LAK on r2SCAN geometries run on InGaZnO4 in the amorphous state, Ga atom (bonded to 4 O; 3.61 Å from the defect) at an O vacancy (charge 0; the missing O was bonded to 1 In, 1 Ga and 1 Zn; nearest metals In at 1.6 Å, Ga at 1.7 Å, Zn at 2.2 Å, Zn at 3.0 Å and Ga at 3.6 Å) (remark: such values missed their lab check; a learned potential made the glass) finished: ⁷¹Ga quadrupole coupling C_Q (eQV_zz/h) = -13.6 MHz